Computed values

formula  symmetry  case  theory  result
Hf3ZnN (hafnium zinc nitride)  Cmcm  -  r2SCAN+rVV10  width of the photon-energy range with indefinite permittivity 0.00 eV; CIE 1976 a,b chroma 5; L* colour parameter 75; a* (redness/greenness) -2; CIELAB b* 5; smallest principal value of ħω_p 2.69 eV
(114)-oriented D023 zirconium trialuminide surface  -  -  r2SCAN meta-GGA  surface energy per unit area 1.50 J/m2
AgCd2AlTe4 (silver cadmium aluminum telluride)  I-42m  temperature: 300, bands: hse06, carriers: electrons, doping: 19  phonons at Γ and the response to a field (r2SCAN)  relative permittivity εr (static, AMSET input) 10.3; effective energy of the polar optical phonons 20 meV
actinium mononitride  P6_3mc  -  HSE06 with spin-orbit coupling  n-side electron DOS mass 0.27 m_0; theoretical minimum direct gap minus fundamental gap 0.67 eV
Nb2Mo2C3 (niobium molybdenum carbide)  C2/m  -  r2SCAN meta-GGA  median-to-maximum ratio of the plasma frequencies along the three principal axes 0.99; α_sol (flat surface) 41 %; T_vis (daylight, 10 nm thick film) 17 %; negative of the ratio of the real to the imaginary part of the permittivity at 633 nm 0.00; 633 nm reflectivity 56 %; absolute reflectance anisotropy between polarizations at 633 nm 10 points
Cu2AlSi2  P4/nmm  -  r2SCAN meta-GGA  density 4.90 g/cc; energy above the convex hull of competing phases 268 meV/atom; cohesive energy 4.01 eV/atom; density of states at the Fermi level 0.24 per eV per atom
La4Ni3Sb8 (lanthanum nickel antimonide)  I-42m  -  r2SCAN+rVV10  bulk modulus B 73 GPa
PdAuTe4 (palladium gold telluride)  P2/m  -  r2SCAN meta-GGA  magnetization M 0.00 μB/atom